DFT results

At the r2SCAN+rVV10 level, a Sb atom (bonded to 3 C) of gaseous trimethylantimony (SbMe3) (free molecule) shows a d(Sb–C) of 2.16 Å.